{"compound": "SiBr4", "space_group": "I-43m", "system": "at 0.5 GPa", "method": "DFT-LDA", "reciprocal of the direction-averaged inverse hole effective mass [mₑ]": 1.546}
{"compound": "C₆HF₅O", "space_group": "Cc, #9", "system": "-2% uniaxial strain parallel to [100]", "method": "DFT-LDA", "remark": "doubtful", "reciprocal of the direction-averaged inverse hole effective mass [mₑ]": 6.045}
{"compound": "In₂MoSbO₈", "space_group": "Cmmm, #65", "method": "DFT (r2SCAN)", "reciprocal of the direction-averaged inverse hole effective mass [mₑ]": 0.943, "maximum local spin moment [μ_B]": 0.863}
{"compound": "YHCl2", "space_group": "P63/mmc", "method": "LDA (VWN)", "reciprocal of the direction-averaged inverse hole effective mass [mₑ]": 1.916}
{"compound": "KCsTeSe", "space_group": "P3m1, #156", "system": "+1.2% uniaxial strain parallel to [11-20]", "method": "DFT (PBEsol)", "remark": "doubtful", "reciprocal of the direction-averaged inverse hole effective mass [mₑ]": 1.467}
{"compound": "Sr₅N₂Se₂", "space_group": "C2/m, #12", "system": "P = 8 GPa", "method": "DFT (r2SCAN)", "reciprocal of the direction-averaged inverse hole effective mass [mₑ]": 0.881}
{"compound": "AlAs", "space_group": "Pa-3", "method": "DFT (PBEsol)", "reciprocal of the direction-averaged inverse hole effective mass [mₑ]": 0.111, "arithmetic mean of the Voigt and Reuss shear moduli [GPa]": 42.34, "VRH Young's modulus [GPa]": 106.1, "C11 [GPa]": 124.9, "C12 [GPa]": 45.11, "observed": "AlAs (F-43m): shear modulus = 42.4 GPa, Young's modulus = 116 GPa"}
{"compound": "Cd₂Ge₂PAs₃", "space_group": "C2, #5", "method": "r2SCAN+D3(BJ)", "reciprocal of the direction-averaged inverse hole effective mass [mₑ]": 0.070}
{"compound": "BaAg2SiTeS2Se", "space_group": "P1", "method": "DFT (PBEsol)", "reciprocal of the direction-averaged inverse hole effective mass [mₑ]": 0.335}
{"compound": "TiSn3S7Se", "space_group": "R3m", "system": "-2% uniaxial strain along [0001]", "method": "DFT (r2SCAN)", "remark": "doubtful", "reciprocal of the direction-averaged inverse hole effective mass [mₑ]": 0.967}
{"compound": "VGaO₄", "space_group": "Cmcm, #63", "method": "DFT (r2SCAN)", "reciprocal of the direction-averaged inverse hole effective mass [mₑ]": 1.798}
{"compound": "VTl₂SCl₅", "space_group": "I4mm, #107", "method": "rMS-RPBEl", "remark": "doubtful", "reciprocal of the direction-averaged inverse hole effective mass [mₑ]": 2.484}
{"compound": "C9H3Cl2NO2S", "space_group": "C2/c", "method": "r2SCAN+D3(BJ)", "remark": "doubtful", "reciprocal of the direction-averaged inverse hole effective mass [mₑ]": 5.571}
{"compound": "GeSi2O6", "space_group": "C222", "system": "+0.8% biaxial strain in the (001) plane", "method": "mBJ", "remark": "doubtful", "reciprocal of the direction-averaged inverse hole effective mass [mₑ]": 4.325}
{"compound": "KMnCl3", "space_group": "Pm-3m", "method": "DFT (r2SCAN)", "reciprocal of the direction-averaged inverse hole effective mass [mₑ]": 1.251, "maximum local spin moment [μ_B]": 4.484, "observed": "KMnCl3 (orthorhombic, Pnma): ordered moment = 3.78 μB (for Mn, 1.4 K)"}
{"compound": "C₄H₁₀", "space_group": "P2₁/c, #14", "system": "P = 4 GPa", "method": "HSE06+D3", "remark": "doubtful", "reciprocal of the direction-averaged inverse hole effective mass [mₑ]": 1.744}
{"compound": "C₃H₅I₅NNb", "space_group": "Pna2₁, #33", "method": "DFT-LDA", "reciprocal of the direction-averaged inverse hole effective mass [mₑ]": 3.151}
{"compound": "ilmenite-type ZnTiO3", "space_group": "R-3", "system": "-1% uniaxial strain along [0001]", "method": "DFT (r2SCAN)", "remark": "doubtful", "reciprocal of the direction-averaged inverse hole effective mass [mₑ]": 1.460}
{"compound": "CaSbS₃", "space_group": "R-3, #148", "method": "rev-vdW-DF2", "reciprocal of the direction-averaged inverse hole effective mass [mₑ]": 1.790}
{"compound": "CsH", "space_group": "Pm-3m, #221", "system": "(111) in-plane biaxial strain of +2%", "method": "WC", "reciprocal of the direction-averaged inverse hole effective mass [mₑ]": 0.420}
{"compound": "Ta₂Sn₂O₇", "space_group": "C2/m, #12", "method": "HLE17", "reciprocal of the direction-averaged inverse hole effective mass [mₑ]": 0.974}
{"compound": "Mg₂Si₂SbPAs₂", "space_group": "C2, #5", "method": "EV93", "reciprocal of the direction-averaged inverse hole effective mass [mₑ]": 0.290}
{"compound": "Sn₂MgBaO₆", "space_group": "R3, #146", "method": "vdW-DF-cx", "reciprocal of the direction-averaged inverse hole effective mass [mₑ]": 2.587}
{"compound": "C₁₆H₄F₆P₂Se₂", "space_group": "P-1, #2", "system": "P = 3 GPa", "method": "optB88-vdW", "reciprocal of the direction-averaged inverse hole effective mass [mₑ]": 1.759}